Computed values

Crystal; Symmetry; System; Functional; Result
Fe2CoNi; P4/mmm; +1% biaxial strain in the (001) plane; EAM (force field); "E_strain 0.594 meV per atom; average in-plane normal stress (+ tensile, − compressive) 0.855 GPa"
21R-silicon carbide; -; +1.5% axial strain along [0001] at fixed cross-section; EDIP (force field); "E_strain 3.271 meV per atom; uniaxial tensile stress (negative in compression) 6.691 GPa"
magnesium metastannate; R32; [11-20] axis strained uniaxially by -2.4%; rigid-ion Morse (force field); "E_strain 3.972 meV per atom; uniaxial tensile stress (negative in compression) -4.599 GPa"
Ba2SnTiO6; Fm-3m; -1% biaxial strain in the (001) plane; rigid-ion Morse (force field); "E_strain 2.093 meV per atom; average in-plane normal stress (+ tensile, − compressive) -2.551 GPa"